Calculated properties

With HSE, we obtain for a V_Zr⁰ center in HfZrCS (R3m) (28 atoms per supercell) a density of states N(E) averaged over approximately EF ± 0.4 eV of 0.222 states/eV per atom.
Calculations on Hg2Ge2P3As (C2) with HSE yield a directionally averaged hole effective mass (harmonic mean) of 0.098 m0.
With HSE, we obtain for the (11-20) surface of SrNiH6 (R-3m) (11.6 Å film) a calculated minimum vertical band gap of 2.912 eV.
With HSE03, we obtain for Sc14Hf14Ir19Pd2 (P1) (far configuration) a density of states N(E) averaged over approximately EF ± 0.4 eV of 0.285 states/eV per atom.
Calculations on a Sb_Te center (site 1 of 3) in Zn7S4Te3 (R3m) (1 out of 9) with r2SCAN+rVV10 yield a calculated largest energy gap near the Fermi level of 0.333 eV and a calculated HOMO-LUMO energy gap ΔEHL of 0.000 eV.
Calculations on a V_Hf⁰ center (next to 6 S) in Hf3Zr2S6Se4 (P3m1) (45 atoms per supercell) with DD-PBE0 yield a calculated largest energy gap near the Fermi level of 0.740 eV and a calculated HOMO-LUMO energy gap ΔEHL of 0.740 eV.
With GGA-PBEsol, we obtain for the (1 0 0) surface of wurtzite-derived Mg2SbN3 (10.3 Å slab) a specific surface energy of 1.33 J/m^2.
With r²SCAN, we obtain for TaMoSi (Ima2) a length of lattice vector a of 5.009 Å, a cell length b of 6.047 Å, a lattice parameter c of 6.039 Å, a crystallographic density Dx of 11.08 g/cc, an average nearest-neighbor distance of 2.558 Å and a shortest interatomic distance of 2.504 Å.
With SCAN, we obtain for titanium(IV) oxide-II (remark: doubtful: it includes the strain energy of another functional's geometry) a ΔEf of -3.42 eV/atom. Experiment gives TiO2 (rutile, P42/mnm) a formation enthalpy of -942 kJ/mol (298 K).
Calculations on LaPt2Ag3 (P6/mmm) with optB86b-vdW yield a density of states N(E) averaged over approximately EF ± 0.4 eV of 0.349 states/eV per atom.
Calculations on the (1 1 0) surface of nickel monoboride (NiB) (Pnma) (7.8 Å slab) with r²SCAN yield an average nearest-neighbor distance of 1.907 Å, a film thickness t from the outermost nuclear positions of 6.949 Å and a shortest interatomic distance of 1.705 Å.
Calculations on Hf2ZrS3Se3 (R3) with PET-OMat-S+D3(BJ) (machine-learned potential) yield a volume of 23.0 A^3/atom.
With optB88-vdW, we obtain for the (311) surface of Sr2Rh (Fm-3m) (10.9 Å film) (remark: doubtful: the cells may differ in a second way, such as a distortion that only some of them made, so their differences needn't come from the stated change) a density of states N(E) averaged over approximately EF ± 0.2 eV of 0.688 states/eV per atom.
With r²SCAN, we obtain for a Ga_Hg center in KHgC2N2I (Cmcm) (1 out of 6) a substitutional energy of 0.54 eV.
With RPA@r2SCAN, we obtain for BaSrZrTaO6 (F-43m) a ΔEf of -3.31 eV/atom.
With r²SCAN, we obtain for the (1 0 1) surface of FeRh4 (I4/mmm) (7.9 Å slab) (remark: not the ground state; doubtful) an average nearest-neighbor distance of 2.549 Å, a film thickness t from the outermost nuclear positions of 7.222 Å and a shortest interatomic distance of 2.498 Å.
Calculations on In2Ga3AsSb4 (Cm) with HSEsol yield a calculated HOMO-LUMO energy gap ΔEHL of 0.076 eV.
With EAM (force field), we obtain for the (1 0 0) surface of Ag7Cu2 (C2/m) (8.6 Å slab) a specific surface energy of 1.14 J/m^2.
Calculations on Ti substituting for Ta in TaAu4 (I4/mmm) (1 in 5) with GGA-PBEsol yield a density of states N(E) averaged over approximately EF ± 0.4 eV of 0.489 states/eV per atom.
Calculations on Ti6CuGa2 (P-62m) with GGA-PBEsol yield a volume of 15.7 A^3/atom.
With HSE, we obtain for the (11-20) surface of KGeO6I (P312) (5.0 Å slab) a calculated band-gap energy of 3.12 eV.
With rVV10, we obtain for a V_Se⁰ center (site 4 of 4) in TaPt3S4Se4 (P3m1) (36 atoms per supercell) a density of states N(E) averaged over approximately EF ± 0.4 eV of 0.356 states/eV per atom.
With r2SCAN+D3(BJ), we obtain for Sn substituting for Zr in HfZr2Se6 (P-31m) (1 in 6) a length of lattice vector a of 6.549 Å, a lattice parameter c of 6.196 Å, a mean dopant-site bond length (CN = 6) of 2.711 Å and a ΔV/V (per-atom volumes) of 0.743 %.
With r²SCAN, we obtain for a Na_Zr center in Zr6PtPd (Pm-3) (1 out of 24) a density of states N(E) averaged over approximately EF ± 0.4 eV of 1.065 states/eV per atom.